Simulation summary

## cubic silicon (Si) [Fd-3m], platinum interstitial at the 30° Shockley partial, Burgers vector 1/6⟨112⟩, line along ⟨110⟩, glide plane (111), core structure: glide set, with its core atoms paired along the line, one defect per 15.4 Å of line
DFT (r2SCAN) results
remark: this method missed its lab check
defect–dislocation binding energy at EF = EV + 0.14 eV, positive for attraction: 1.23 eV
defect–dislocation binding energy at EF = EV + 0.73 eV, positive for attraction: 1.23 eV

## cubic silicon carbide (SiC) [F-43m], Li interstitial at the C-core Lomer dislocation, Burgers vector 1/2⟨110⟩, line along ⟨110⟩, glide plane (001), core structure: 5/7 ring, one defect per 12.3 Å of line
dielectric-dependent r2SCAN hybrid on r2SCAN geometries results
remark: the same calculation in r2SCAN missed its lab check in Si; the crystal between the cell's cores is strongly sheared
defect–dislocation interaction energy at defect charge q = +1, with attraction counted as positive: 1.50 eV